Co1 Mg1 Mn3 O8 (No. 12) by HSE06 (remark: In HSE06's run a moment on Co fell from 1.80 to 0.03 μB. In many like cases that we examined, a state that kept its moment lay lower in HSE06, so this gap may be a higher state's, and far off) -> theoretical minimum direct energy gap 3.27 eV
Ca2 O6 Pu1 Tl2 (No. 12) by r2SCAN -> effective mass of electrons 3.20 m0
Ga1 Mg1 Sn1 (No. 107) by r2SCAN -> elastic shear modulus 7.7 GPa, E 22.1 GPa, Poisson's ratio σ 0.43, theoretical density 5.42 g/cm³, hydrostatic bulk modulus 51.3 GPa, universal anisotropic index 3.7
Ba2CaIr (Immm) by r²SCAN+rVV10 -> reflectance at 450 nm 43 %, reflectance at 550 nm 38 %, reflectance at 633 nm 43 %, reflectance at 650 nm 44 %